Calculations on Nb8Fe (I4/mmm) with r²SCAN yield a volume per atom of 17.1 Å³/atom.
With PBEsol, we obtain for Cu₂C₂N₂TeSe (P3m1, no. 156) a volume per atom of 21.2 Å³/atom.